DFT results

| formula | space group | case | theory | remark | result |
|---|---|---|---|---|---|
| rhombohedral BaCa<sub>3</sub>Cu<sub>2</sub>Rh<sub>6</sub> | R3m | under uniaxial strain of -3.6% in the [0001] direction | MACE-MPA-0 (machine-learned potential) | - | volume 18.3 Å³ per atom |
| CdGa3 | Cmmm | +1% uniaxial strain along [010] | r2SCAN | - | volume 19.1 Å³ per atom |
| trigonal Al<sub>3</sub>Ba<sub>2</sub>InO<sub>8</sub> | P3 | - | revTPSS | doubtful: it includes the strain energy of another functional's geometry | ΔH<sub>f</sub> -2.72 eV/atom |
| orthorhombic BaTaNO2 | Imma | - | HSE06 | - | ΔH<sub>f</sub> -2.50 eV/atom |